First-principles data

compound	system	functional	remark	ground-state QTAIM charge of F [e]	q$_{Bader}$(F) with the core hole (hole charge included) [e]	gain in QTAIM electron population of the adsorbate due to the core hole (exaggerates the charge transfer)	highest minus lowest initial-state F 1s core-level shift (CLS) among like atoms [eV]
β-Si$_{3}$N$_{4}$ (0001) facet functionalized with NH$_{2}$ at 6.0/nm² and NH at 6.0/nm²	F atom (in F4H3MoN2; bonded to Mo; accepting 2 H bonds from N; one of 3 alike) of the adsorbed product of the step N-MoF5* + N2H4 → N-MoF4(NHNH2)* + HF (earlier: MoF6 binds at N-H and loses F as HF), at a coverage of 0.67/nm²	r²SCAN on r²SCAN+rVV10 geometries	the product may have lower forms	-0.72	-0.01	0.19	0.30
hydroxylated alpha-phase Al$_{2}$O$_{3}$ (0001) with 15.3 × 10¹⁴ bridging OH groups per cm²	F atom (bonded to Ga; accepting an H bond from O; one of 3 alike) of intact adsorbed GaF3, at a coverage of 0.73/nm²	r²SCAN on r²SCAN+rVV10 geometries	-	-0.74	0.03	0.15	0.41